First-principles data

When ordered Ta0.5Nb0.5Pd3 (Pmm2, No. 25) (1:1 superlattice) is calculated with MACE-MPA-0 (machine-learned potential), the Voigt–Reuss–Hill shear modulus is 75.22 GPa, the Young's modulus E in the Hill approximation is 199.5 GPa, the highest zone-center phonon frequency of the computed cell is 194.2 cm⁻¹, the Voigt-Reuss-Hill Poisson ratio ν_VRH is 0.326, the longitudinal wave velocity of the polycrystalline aggregate is 4.904 km/s and the aggregate shear-wave velocity VS is 2.492 km/s.

When CeSnO4 (R-3m) (2 + 2 superlattice) is calculated with HSE06, the Voigt–Reuss–Hill shear modulus is 67.75 GPa, the Young's modulus E in the Hill approximation is 183.7 GPa, the Voigt-Reuss-Hill Poisson ratio ν_VRH is 0.356, the longitudinal wave velocity of the polycrystalline aggregate is 6.370 km/s, the aggregate shear-wave velocity VS is 3.013 km/s and the Debye temperature from elastic constants is 441.2 K.

We ran PET-OMAD-S (machine-learned potential) on Ti2HfTaC2N2 (C2/m, No. 12) (2:2 superlattice) and found that its Voigt–Reuss–Hill shear modulus is 169.6 GPa, its Young's modulus E in the Hill approximation is 418.8 GPa, its Voigt-Reuss-Hill Poisson ratio ν_VRH is 0.235, its longitudinal wave velocity of the polycrystalline aggregate is 6.969 km/s, its aggregate shear-wave velocity VS is 4.103 km/s and its Debye temperature from elastic constants is 619.2 K.

We ran MACE-MPA-0+D3(BJ) (machine-learned potential) on Y2H2ClI3 (P3m1, No. 156) and found that its Voigt–Reuss–Hill shear modulus is 18.55 GPa, its Young's modulus E in the Hill approximation is 45.47 GPa, its stiffness matrix element C11 is 95.28 GPa, its stiffness matrix element C12 is 26.87 GPa, its stiffness matrix element C13 is 4.20 GPa and its stiffness matrix element C33 is 31.55 GPa.

When Co3Ni3Cu2 (Pmm2, No. 25) (1:1 superlattice) is calculated with EAM (force field), the Voigt–Reuss–Hill shear modulus is 68.50 GPa, the Young's modulus E in the Hill approximation is 180.0 GPa, the Voigt-Reuss-Hill Poisson ratio ν_VRH is 0.314, the longitudinal wave velocity of the polycrystalline aggregate is 5.340 km/s, the aggregate shear-wave velocity VS is 2.781 km/s and the Debye temperature from elastic constants is 413.5 K.

When TaMoVCrC2 (Pm, No. 6) (1:1 superlattice) is calculated with PET-OMat-S (machine-learned potential), the Voigt–Reuss–Hill shear modulus is 123.8 GPa, the Young's modulus E in the Hill approximation is 319.9 GPa, the highest zone-center phonon frequency of the computed cell is 706.1 cm⁻¹, the Voigt-Reuss-Hill Poisson ratio ν_VRH is 0.292, the longitudinal wave velocity of the polycrystalline aggregate is 6.683 km/s and the aggregate shear-wave velocity VS is 3.623 km/s.

When Pt2AuZn (P4/mmm) is calculated with PET-MAD-S 1.6 (machine-learned potential), the Voigt–Reuss–Hill shear modulus is 62.97 GPa, the Young's modulus E in the Hill approximation is 168.9 GPa, the stiffness matrix element C11 is 233.6 GPa, the stiffness matrix element C12 is 130.6 GPa, the stiffness matrix element C13 is 157.4 GPa and the stiffness matrix element C33 is 249.1 GPa.

When Ir3SiGe (P2/c, No. 13) (2:2 superlattice) is calculated with PET-OMat-S (machine-learned potential), the Voigt–Reuss–Hill shear modulus is 81.93 GPa, the Young's modulus E in the Hill approximation is 218.4 GPa, the Voigt-Reuss-Hill Poisson ratio ν_VRH is 0.333, the longitudinal wave velocity of the polycrystalline aggregate is 4.686 km/s, the aggregate shear-wave velocity VS is 2.345 km/s and the Debye temperature from elastic constants is 316.9 K.

We ran PET-OMat-S+D3(BJ) (machine-learned potential) on AgCuAl2Se2Te2 (C2, No. 5) and found that its Voigt–Reuss–Hill shear modulus is 19.13 GPa, its Young's modulus E in the Hill approximation is 51.64 GPa, its highest zone-center phonon frequency of the computed cell is 343.1 cm⁻¹, its Voigt-Reuss-Hill Poisson ratio ν_VRH is 0.350, its longitudinal wave velocity of the polycrystalline aggregate is 3.991 km/s and its aggregate shear-wave velocity VS is 1.917 km/s.

We ran MACE-MPA-0+D3(BJ) (machine-learned potential) on LiLa2AuO2TeS (Pmm2, No. 25) (1:1 superlattice) and found that its Voigt–Reuss–Hill shear modulus is 31.66 GPa, its Young's modulus E in the Hill approximation is 82.04 GPa, its highest zone-center phonon frequency of the computed cell is 443.1 cm⁻¹, its Voigt-Reuss-Hill Poisson ratio ν_VRH is 0.296, its longitudinal wave velocity of the polycrystalline aggregate is 3.865 km/s and its aggregate shear-wave velocity VS is 2.081 km/s.

When W2RhAg (P4/mmm, No. 123) is calculated with PET-MAD-S 1.6 (machine-learned potential), the Voigt–Reuss–Hill shear modulus is 70.26 GPa, the Young's modulus E in the Hill approximation is 191.2 GPa, the stiffness matrix element C11 is 289.6 GPa, the stiffness matrix element C12 is 273.6 GPa, the stiffness matrix element C13 is 141.5 GPa and the stiffness matrix element C33 is 370.0 GPa.

When ordered IrSn0.5Ge0.5 (P-3m1, No. 164) (2:2 superlattice) is calculated with PET-OMat-S (machine-learned potential), the Voigt–Reuss–Hill shear modulus is 55.71 GPa, the Young's modulus E in the Hill approximation is 150.1 GPa, the Voigt-Reuss-Hill Poisson ratio ν_VRH is 0.347, the longitudinal wave velocity of the polycrystalline aggregate is 4.268 km/s, the aggregate shear-wave velocity VS is 2.066 km/s and the Debye temperature from elastic constants is 262.3 K.

We ran MACE-MPA-0 (machine-learned potential) on In2Ga2PN2Sb (C2, No. 5) (1:1 superlattice) and found that its Voigt–Reuss–Hill shear modulus is 26.73 GPa, its Young's modulus E in the Hill approximation is 71.52 GPa, its highest zone-center phonon frequency of the computed cell is 450.5 cm⁻¹, its Voigt-Reuss-Hill Poisson ratio ν_VRH is 0.338, its longitudinal wave velocity of the polycrystalline aggregate is 4.329 km/s and its aggregate shear-wave velocity VS is 2.144 km/s.

When IrCoGe (P4/nmm) is calculated with PET-OMat-S (machine-learned potential), the Voigt–Reuss–Hill shear modulus is 28.84 GPa, the Young's modulus E in the Hill approximation is 82.75 GPa, the stiffness matrix element C11 is 287.6 GPa, the stiffness matrix element C12 is 166.4 GPa, the stiffness matrix element C13 is 159.9 GPa and the stiffness matrix element C33 is 356.2 GPa.

When VSnO4 (P-421m, No. 113) (2:2 superlattice) is calculated with MACE-MPA-0 (machine-learned potential), the Voigt–Reuss–Hill shear modulus is 87.19 GPa, the Young's modulus E in the Hill approximation is 228.5 GPa, the Voigt-Reuss-Hill Poisson ratio ν_VRH is 0.311, the longitudinal wave velocity of the polycrystalline aggregate is 7.479 km/s, the aggregate shear-wave velocity VS is 3.920 km/s and the Debye temperature from elastic constants is 580.1 K.

When PdAg4 (Immm) is calculated with EAM (force field), the Voigt–Reuss–Hill shear modulus is 34.35 GPa, the Young's modulus E in the Hill approximation is 93.20 GPa, the highest zone-center phonon frequency of the computed cell is 174.5 cm⁻¹, the Voigt-Reuss-Hill Poisson ratio ν_VRH is 0.356, the longitudinal wave velocity of the polycrystalline aggregate is 3.775 km/s and the aggregate shear-wave velocity VS is 1.783 km/s.

We ran PET-OMAD-S (machine-learned potential) on ordered Hf0.5Ti0.5V2MoN2 (Pmn21, No. 31) (2:2 superlattice) and found that its Voigt–Reuss–Hill shear modulus is 79.89 GPa, its Young's modulus E in the Hill approximation is 208.7 GPa, its Voigt-Reuss-Hill Poisson ratio ν_VRH is 0.306, its longitudinal wave velocity of the polycrystalline aggregate is 5.936 km/s, its aggregate shear-wave velocity VS is 3.136 km/s and its Debye temperature from elastic constants is 461.7 K.

We ran MACE-MPA-0 (machine-learned potential) on Ta4FeCo (I422, No. 97) and found that its Voigt–Reuss–Hill shear modulus is 70.15 GPa, its Young's modulus E in the Hill approximation is 191.8 GPa, its stiffness matrix element C11 is 350.6 GPa, its stiffness matrix element C12 is 195.8 GPa, its stiffness matrix element C13 is 184.0 GPa and its stiffness matrix element C33 is 341.3 GPa.

We ran PET-OMAD-S (machine-learned potential) on ZnGa2Se2S2 (P-42m) (2 + 2 superlattice) and found that its Voigt–Reuss–Hill shear modulus is 29.05 GPa, its Young's modulus E in the Hill approximation is 72.95 GPa, its stiffness matrix element C11 is 75.67 GPa, its stiffness matrix element C12 is 44.74 GPa, its stiffness matrix element C13 is 34.19 GPa and its stiffness matrix element C33 is 71.60 GPa.

When hcp Al (P63/mmc) is calculated with PET-MAD-S 1.6 (machine-learned potential), the Voigt–Reuss–Hill shear modulus is 30.12 GPa, the Young's modulus E in the Hill approximation is 80.92 GPa, the stiffness matrix element C11 is 148.2 GPa, the stiffness matrix element C12 is 75.10 GPa, the stiffness matrix element C13 is 43.36 GPa and the stiffness matrix element C33 is 155.7 GPa. When Al (fcc, Fm-3m) is measured, the shear modulus is 26.1 GPa (polycrystal) and the Young's modulus is 70 GPa.

When Mg4RhAu2Ag (R-3m, No. 166) is calculated with PET-OMat-S (machine-learned potential), the Voigt–Reuss–Hill shear modulus is 28.48 GPa, the Young's modulus E in the Hill approximation is 76.73 GPa, the stiffness matrix element C11 is 142.8 GPa, the stiffness matrix element C12 is 63.30 GPa, the stiffness matrix element C13 is 48.12 GPa and the stiffness matrix element C33 is 148.2 GPa.

When Sc6BC (P2/c, No. 13) (2:2 superlattice) is calculated with PET-OMat-S (machine-learned potential), the Voigt–Reuss–Hill shear modulus is 22.44 GPa, the Young's modulus E in the Hill approximation is 59.47 GPa, the Voigt-Reuss-Hill Poisson ratio ν_VRH is 0.325, the longitudinal wave velocity of the polycrystalline aggregate is 5.423 km/s, the aggregate shear-wave velocity VS is 2.760 km/s and the Debye temperature from elastic constants is 335.8 K.

When ordered Nb3Te0.5S0.5 (F4132, No. 210) (2:2 superlattice) is calculated with PET-OMAD-S (machine-learned potential), the Voigt–Reuss–Hill shear modulus is 75.90 GPa, the Young's modulus E in the Hill approximation is 197.7 GPa, the Voigt-Reuss-Hill Poisson ratio ν_VRH is 0.302, the longitudinal wave velocity of the polycrystalline aggregate is 5.511 km/s, the aggregate shear-wave velocity VS is 2.934 km/s and the Debye temperature from elastic constants is 380.5 K.

We ran PET-OMat-S (machine-learned potential) on ordered Fe2In0.5Ga0.5 (P-3m1, No. 164) (1:1 superlattice) and found that its Voigt–Reuss–Hill shear modulus is 51.27 GPa, its Young's modulus E in the Hill approximation is 135.5 GPa, its stiffness matrix element C11 is 237.2 GPa, its stiffness matrix element C12 is 82.65 GPa, its stiffness matrix element C13 is 68.19 GPa and its stiffness matrix element C33 is 228.6 GPa.

We ran MACE-MPA-0 (machine-learned potential) on Pb2CdSnSe2S2 (Pm, No. 6) (1:1 superlattice) and found that its Voigt–Reuss–Hill shear modulus is 17.79 GPa, its Young's modulus E in the Hill approximation is 47.13 GPa, its highest zone-center phonon frequency of the computed cell is 193.0 cm⁻¹, its Voigt-Reuss-Hill Poisson ratio ν_VRH is 0.325, its longitudinal wave velocity of the polycrystalline aggregate is 3.169 km/s and its aggregate shear-wave velocity VS is 1.614 km/s.

When HfCoPdIn (P4/nmm, No. 129) is calculated with PET-OMat-S (machine-learned potential), the Voigt–Reuss–Hill shear modulus is 44.46 GPa, the Young's modulus E in the Hill approximation is 121.0 GPa, the stiffness matrix element C11 is 213.3 GPa, the stiffness matrix element C12 is 76.94 GPa, the stiffness matrix element C13 is 141.8 GPa and the stiffness matrix element C33 is 169.1 GPa.

We ran PET-MAD-S 1.6 (machine-learned potential) on TaNb2SiGe (Pmc21) (4 + 4 superlattice) and found that its Voigt–Reuss–Hill shear modulus is 94.94 GPa, its Young's modulus E in the Hill approximation is 240.2 GPa, its Voigt-Reuss-Hill Poisson ratio ν_VRH is 0.265, its longitudinal wave velocity of the polycrystalline aggregate is 5.561 km/s, its aggregate shear-wave velocity VS is 3.143 km/s and its Debye temperature from elastic constants is 411.7 K.

When ordered CaSi0.5Ge0.5O3 (Fm-3m, No. 225) (1:1 superlattice) is calculated with MACE-MPA-0 (machine-learned potential), the Voigt–Reuss–Hill shear modulus is 137.9 GPa, the Young's modulus E in the Hill approximation is 329.0 GPa, the Voigt-Reuss-Hill Poisson ratio ν_VRH is 0.193, the longitudinal wave velocity of the polycrystalline aggregate is 8.901 km/s, the aggregate shear-wave velocity VS is 5.489 km/s and the Debye temperature from elastic constants is 835.5 K.

When Zr8Rh2CuAg (Pmma) (2 + 2 superlattice) is calculated with PET-OMAD-S (machine-learned potential), the Voigt–Reuss–Hill shear modulus is 44.41 GPa, the Young's modulus E in the Hill approximation is 118.8 GPa, the Voigt-Reuss-Hill Poisson ratio ν_VRH is 0.338, the longitudinal wave velocity of the polycrystalline aggregate is 4.755 km/s, the aggregate shear-wave velocity VS is 2.354 km/s and the Debye temperature from elastic constants is 294.2 K.

When B1 scandium nitride is calculated with PET-OMat-S (machine-learned potential), the Voigt–Reuss–Hill shear modulus is 152.5 GPa, the Young's modulus E in the Hill approximation is 363.3 GPa, the stiffness matrix element C11 is 379.3 GPa, the stiffness matrix element C12 is 104.4 GPa, the stiffness matrix element C44 is 163.5 GPa and the Voigt-Reuss-Hill Poisson ratio ν_VRH is 0.191.

When WCo4Cu (F-43m) is calculated with EAM (force field), the Voigt–Reuss–Hill shear modulus is 71.42 GPa, the Young's modulus E in the Hill approximation is 189.1 GPa, the stiffness matrix element C11 is 253.1 GPa, the stiffness matrix element C12 is 142.4 GPa, the stiffness matrix element C44 is 84.71 GPa and the highest zone-center phonon frequency of the computed cell is 461.1 cm⁻¹.

When Co4Rh (I4/m, No. 87) is calculated with PET-OMat-S (machine-learned potential), the Voigt–Reuss–Hill shear modulus is 83.18 GPa, the Young's modulus E in the Hill approximation is 208.8 GPa, the stiffness matrix element C11 is 232.6 GPa, the stiffness matrix element C12 is 82.18 GPa, the stiffness matrix element C13 is 112.7 GPa and the stiffness matrix element C33 is 199.4 GPa.